Calculated properties

## MgPd2 in No. 62
r2SCAN results
ΔE_f: -0.6 eV per atom